Calculated properties

Calculations on a (100)-oriented surface of Ag<sub>5</sub>Al<sub>6</sub> in #12 (9.3-Å-thick slab) with DFT (r2SCAN) yield a calculated band gap of 0.00 eV. With DFT (r2SCAN), we obtain for a neutral Pd vacancy in Na2PdO3 in C2/m (36-atom cell, from the pure elements) a defect formation energy of 6.28 eV. Calculations on Ba<sub>2</sub>Au<sub>6</sub>Ge<sub>3</sub> in #189 with PET-OMAD-S (machine-learned potential) yield a bulk modulus of 77 GPa. Calculations on the (001) surface of V4GaS8 in F-43m (9.5 Å film) with DFT (PBEsol) yield a work function of 5.13 eV. Calculations on Si<sub>8</sub>C<sub>7</sub>Ge in #25 with DFT (PBEsol) yield a density of states within about 0.4 eV of the Fermi level of 0.076 states/eV per atom. Calculations on a substitutional tin impurity at the gallium site (Sn<sub>Ga</sub>) in Nb<sub>4</sub>GaC<sub>2</sub>P in #187 (site fraction 1/4) with rev-vdW-DF2 (remark: doubtful: it includes the strain energy of another functional's geometry) yield a substitution energy of 0.65 eV. Calculations on Bi substituting for Te (site 1 of 3) in Ca6SeTe5 in C2/m (1 in 20) with PET-OMat-S (machine-learned potential) yield a substitution energy of 2.40 eV. With DFT (r2SCAN), we obtain for Cu<sub>3</sub>Al<sub>4</sub> in #166 a density of states within about 0.2 eV of the Fermi level of 0.309 states/eV per atom. Calculations on MoRuIrO<sub>6</sub> in #156 with SevenNet-l3i5 (machine-learned potential) yield a lowest optical phonon at the zone centre (negative if imaginary) of 121.8 cm⁻¹. With DFT (PBEsol), we obtain for a neutral tantalum vacancy (V<sub>Ta</sub>) in ZrTa<sub>2</sub>Ir<sub>9</sub> in #123 (24-atom supercell, referenced to the pure elements) a defect formation energy of 5.77 eV. Calculations on MnRh3Ga2 in P-3m1 with hybrid DFT (HSE06) (remark: doubtful: it includes the strain energy of another functional's geometry) yield an energy of formation of -0.91 eV/atom. Calculations on Hf<sub>5</sub>Zr<sub>3</sub>N<sub>2</sub> in #15 with mBEEF yield a density of states within about 0.4 eV of the Fermi level of 0.854 states/eV per atom. With SevenNet-0 (machine-learned potential), we obtain for CaLa<sub>2</sub>RhS<sub>2</sub>O<sub>4</sub> in #2 an elastic Debye temperature of 334.1 K. Calculations on InAu<sub>3</sub>Sn<sub>3</sub> in #148 with SevenNet-0 (machine-learned potential) yield a lowest optical phonon at the zone centre (negative if imaginary) of 17.80 cm⁻¹. With DFT (PBEsol), we obtain for a (110)-oriented surface of Pt<sub>5</sub>Al in #123 (5.9-Å-thick slab) a surface energy of 2.06 J/m2. Calculations on a substitutional phosphorus impurity at the carbon site (P<sub>C</sub>) (site 2 of 8) in Hf<sub>3</sub>Ta<sub>4</sub>NbC<sub>8</sub> in #8 (site fraction 1/24) with DFT (PBEsol) yield a density of states within about 0.4 eV of the Fermi level of 0.286 states/eV per atom. With DFT (r2SCAN), we obtain for a (0001)-oriented surface of WMoRu<sub>6</sub> in #164 (8.6-Å-thick slab) a density of states within about 0.2 eV of the Fermi level of 0.966 states/eV per atom. Calculations on a (001)-oriented surface of TaW<sub>6</sub> in #139 (11.1-Å-thick slab) with DFT (PBEsol) yield a surface energy of 4.57 J/m2. With hybrid DFT (HSE06), we obtain for a (11-20)-oriented surface of BaIr in #194 (5.3-Å-thick slab) a calculated band gap of 0.00 eV. Calculations on Re substituting for Ge in Ag2GeS3 in Cmc21 (25% Re) with v2-sregTM yield a net spin moment of the cell of 0.993 μB and a largest spin moment on one atom of 0.630 μB. Calculations on Ni substituting for Ga in wurtzite GaP in P63mc (1 in 18) with BLYP (remark: doubtful: it includes the strain energy of another functional's geometry) yield a substitution energy of 1.46 eV. Calculations on Ca<sub>3</sub>Ga<sub>2</sub>Ge<sub>4</sub> in #12 with PET-MAD-S 1.6 (machine-learned potential) yield a lowest optical phonon at the zone centre (negative if imaginary) of 66.80 cm⁻¹. Calculations on a neutral antimony vacancy (V<sub>Sb</sub>) (next to 6 Hf) in Hf<sub>3</sub>ZrSb<sub>2</sub>As<sub>2</sub> in #156 (32-atom supercell, referenced to the pure elements) with N12 (remark: doubtful: it includes the strain energy of another functional's geometry) yield a defect formation energy of 4.11 eV. Calculations on Y<sub>3</sub>NiGa<sub>3</sub>Sn<sub>2</sub> in #157 with DFT (PBEsol) yield a density of states within about 0.4 eV of the Fermi level of 0.470 states/eV per atom.